Computed values

chromium dinitride (space group P6₃/mmc), substitutional W on the Cr site (WCr), site fraction 1/18; MACE-MPA-0 (machine-learned potential); substitution energy: -0.12 eV
Pt₂Ag₃(001) (space group I4/mmm), d_slab = 10.3 Å; v2-sregTM; computed band gap: 0.00 eV
Rb₂HgO₂(110) (space group I4/mmm), d_slab = 11.6 Å; PBEsol+D3(BJ); electron affinity: 1.76 eV
MgSnO₂(010) (space group Ama2), d_slab = 9.3 Å; HISS; computed band gap: 2.84 eV
orthorhombic Sb2Se3 (space group Pnma), sheet, 2 layers; rev-vdW-DF2; computed smallest direct gap: 0.845 eV [lab value: bulk Sb2Se3 (orthorhombic, Pnma): smallest direct gap 1.17 eV (298 K)]
Ru2Rh3Pt4 (space group C2/m), (001) surface, 11.6 Å film; PET-MAD-S 1.6 (machine-learned potential); surface energy: 1.95 J/m²
PbFCl-type BaFI(100), d_slab = 4.6 Å; PBEsol+D3; ionization potential: 6.19 eV
SrPd₄Si₂(001) (space group P4₂/mnm), d_slab = 9.4 Å; DFT-PBEsol; surface energy: 1.55 J/m²
Sc₂NiAl₄Si₂, thin (001)-oriented layer, ~9 Å thick, indexed on the ordered crystal's axes, outermost Sc replaced by Hf; hybrid DFT (HSE06); work function: 3.45 eV
LiFeSi₂O₆ (space group C2/c), substitutional Ge on the Fe site (GeFe), site fraction 1/4; PBE0-1/3 (remark: not the ground state); computed gap between filled and empty levels: 3.331 eV; net spin moment of the cell: 14 μB; largest spin moment on one atom: 4.192 μB
BaAg2Al2 (space group P4/nmm), (100) surface, 4.6 Å film; r2SCAN+SOC; density of states within about 0.2 eV of the Fermi level: 0.521 states/eV per atom
In₄Al₃P₇ (space group R3m), neutral P vacancy (VP) (site 5 of 7), calculated in a cell of 42 atoms; hybrid DFT (HSE06); computed gap between filled and empty levels: 0.000 eV